First-principles data

Q: What does rVV10 give for C<sub>14</sub>H<sub>18</sub>Br<sub>2</sub>N<sub>2</sub>Pd [P-1] (remark: doubtful)?
A: The mean electron effective mass is 5.38 m_e.

Task: estimate the PBEsol result for α-quartz GeO2 [P3121] (-3% uniaxial strain along [0001]).
Answer: mean electron effective mass 0.40 m_e

Task: estimate the r²SCAN result for ZrSc<sub>2</sub>SrO<sub>6</sub> [P4/mmm].
Answer: mean electron effective mass 0.85 m_e

Q: What does mBEEF give for C8H12S4 [P-1] (at 3 GPa)?
A: The mean electron effective mass is 1.83 m_e.

Q: What does mBEEF give for Sc<sub>4</sub>Pb<sub>2</sub>BaO<sub>9</sub> [R-3m]?
A: The mean electron effective mass is 0.38 m_e.

Task: estimate the LDA result for SrIn2O4 [C2/m] (on the lattice of SrBi2O4).
Answer: mean electron effective mass 0.23 m_e

Q: What does r²SCAN give for Y2C3N6 [C2/m]?
A: The mean electron effective mass is 0.80 m_e.

Task: estimate the rev-vdW-DF2 result for chlorine [Cmce] (at 1.5 GPa) (remark: doubtful).
Answer: mean electron effective mass 2.41 m_e

Q: What does PBEsol give for HgMg<sub>5</sub>SSe<sub>5</sub> [R3]?
A: The mean electron effective mass is 0.17 m_e.

Task: estimate the TASK result for ordered Mg<sub>0.25</sub>Hg<sub>0.75</sub>Te [P-4m2].
Answer: mean electron effective mass 0.06 m_e

Task: estimate the PBEsol result for KScS2 [P63/mmc].
Answer: mean electron effective mass 0.67 m_e

Q: What does HSE06+D3(BJ) give for C<sub>2</sub>H<sub>8</sub>ClN<sub>5</sub>O [P-1] (-4.5% uniaxial strain along [001]) (remark: doubtful)?
A: The mean electron effective mass is 4.25 m_e.

Q: What does LDA give for C<sub>4</sub>H<sub>5</sub>N<sub>3</sub>Te [P-1] (remark: doubtful)?
A: The mean electron effective mass is 1.77 m_e.

Q: What does r2SCAN-L give for NiPt<sub>2</sub>Ti<sub>3</sub>Ge<sub>3</sub> [P3m1]?
A: The mean electron effective mass is 2.07 m_e.

Q: What does PBEsol give for MnMgTeO<sub>6</sub> [P312] (at 6 GPa) (remark: not the ground state)?
A: The mean electron effective mass is 0.84 m_e.

Q: What does r²SCAN give for ordered W<sub>0.25</sub>Mo<sub>0.75</sub>Se<sub>2</sub> [P-6m2] (-1% biaxial strain in the (0001) plane)?
A: The mean electron effective mass is 0.52 m_e.

Task: estimate the rev-vdW-DF2 result for SiSSe [P2<sub>1</sub>/c].
Answer: mean electron effective mass 0.84 m_e

Task: estimate the WC result for SnPb<sub>5</sub>S<sub>3</sub>Te<sub>3</sub> [P3m1] (remark: doubtful: the gap is so narrow that the bands may be inverted).
Answer: mean electron effective mass 0.12 m_e

Q: What does r2SCAN+rVV10 give for Ge<sub>3</sub>Cl<sub>4</sub>Br<sub>2</sub> [P-3m1] (on the lattice of Sn3Cl4Br2)?
A: The mean electron effective mass is 0.66 m_e.

Q: What does PBEsol give for perovskite rubidium calcium hydride (+0.8% biaxial strain in the (001) plane) (remark: doubtful)?
A: The mean electron effective mass is 0.48 m_e.

Q: What does PBEsol give for barium hexafluorosilicate [R-3]?
A: The mean electron effective mass is 0.52 m_e.

Task: estimate the rSCAN result for Cd<sub>2</sub>Mg<sub>2</sub>CsAs<sub>3</sub> [P-4m2].
Answer: mean electron effective mass 0.13 m_e

Q: What does PBEsol give for MnGeF<sub>6</sub> [P-1]?
A: The mean electron effective mass is 0.61 m_e.

Q: What does r²SCAN give for Bi<sub>3</sub>Sr<sub>4</sub>Li<sub>4</sub>Sb [I4mm] (-0.75% uniaxial strain along [100])?
A: The mean electron effective mass is 0.53 m_e.

Q: What does GLLB-SC give for chalcopyrite AgGaSe2 [I-42d]?
A: The mean electron effective mass is 0.09 m_e.

Task: estimate the PBEsol+D3(BJ) result for C<sub>5</sub>H<sub>5</sub>FIN [P2<sub>1</sub>/m] (remark: doubtful).
Answer: mean electron effective mass 2.38 m_e

Task: estimate the GLLB-SC result for Be2Br3I [Cm] (remark: doubtful).
Answer: mean electron effective mass 0.91 m_e

Task: estimate the rev-vdW-DF2 result for W3MoS8 [Imm2] (remark: doubtful).
Answer: mean electron effective mass 0.58 m_e

Q: What does vdW-DF-cx give for Sr2NiWO6 [I4/m] (-1% uniaxial strain along [001]) (remark: doubtful)?
A: The mean electron effective mass is 0.73 m_e.

Q: What does PBEsol give for Sc<sub>3</sub>SbIn<sub>2</sub>F<sub>14</sub> [Imm2] (at 5 GPa)?
A: The mean electron effective mass is 3.27 m_e.

Q: What does MS-B86bl give for ZnCaPH [P6<sub>3</sub>mc]?
A: The mean electron effective mass is 0.40 m_e.

Q: What does MS0 give for C6N6O3 [P21] (at 2 GPa)?
A: The mean electron effective mass is 2.21 m_e.